First-principles data

HSE06 with spin–orbit coupling predicts that the Al₀.₀₆₂₅Ga₀.₉₃₇₅As₀.₄₃₇₅Sb₀.₅₆₂₅/In₀.₂₅Ga₀.₇₅As₀.₇₅Sb₀.₂₅ heterojunction, strained to InP (001) has a conduction-band offset (In₀.₂₅Ga₀.₇₅As₀.₇₅Sb₀.₂₅ minus Al₀.₀₆₂₅Ga₀.₉₃₇₅As₀.₄₃₇₅Sb₀.₅₆₂₅) of -0.385 eV, a valence-band offset (Al₀.₀₆₂₅Ga₀.₉₃₇₅As₀.₄₃₇₅Sb₀.₅₆₂₅ minus In₀.₂₅Ga₀.₇₅As₀.₇₅Sb₀.₂₅) of 0.142 eV, a computed energy gap of Al₀.₀₆₂₅Ga₀.₉₃₇₅As₀.₄₃₇₅Sb₀.₅₆₂₅ of 0.777 eV and a computed energy gap of In₀.₂₅Ga₀.₇₅As₀.₇₅Sb₀.₂₅ of 0.534 eV.
HSE06 with spin–orbit coupling gives the InAs/In₀.₃₁₂₅Al₀.₆₈₇₅As₀.₃₇₅Sb₀.₆₂₅ heterojunction, strained to In₀.₇₅Ga₀.₂₅As (001) a conduction-band offset (In₀.₃₁₂₅Al₀.₆₈₇₅As₀.₃₇₅Sb₀.₆₂₅ minus InAs) of 1.23 eV, a valence-band offset (InAs minus In₀.₃₁₂₅Al₀.₆₈₇₅As₀.₃₇₅Sb₀.₆₂₅) of -0.207 eV, a computed energy gap of InAs of 0.316 eV and a computed energy gap of In₀.₃₁₂₅Al₀.₆₈₇₅As₀.₃₇₅Sb₀.₆₂₅ of 1.34 eV.
r2SCAN+rVV10 predicts that the LiCl (100)/K₂PdCl₄ (001) interface has an ideal work of separation (W_sep) of 0.143 J/m2, a closest atomic contact across the interface of 3.19 Å and a dipole potential step across the interface of 0.200 eV.
r2SCAN+rVV10 predicts that the interface between Ir (001) and orthorhombic perovskite-type CaZrO₃ (001) has an interfacial spacing d of 2.02 Å.
r2SCAN+rVV10 with HSE06 band edges predicts that monolayer WSSe (Se side down) on Ti(11-20) (remark: this method failed a lab check: a barrier's change between two contacts, against spectra) has an n-SBH of 0.660 eV and a p-SBH of 1.27 eV.
r2SCAN predicts that Sc₅Fe₂Bi (space group No. 123) has a bulk elastic modulus of 70 GPa.
r2SCAN predicts that ZrAl₂Si (space group No. 119) has a mass of Al taken up in step 1 relative to initial sample mass of 15.6 %.
r2SCAN+rVV10 gives the Au (111)/PbO (100) interface a closest atomic contact across the interface of 2.91 Å and a dipole potential step across the interface of 1.33 eV.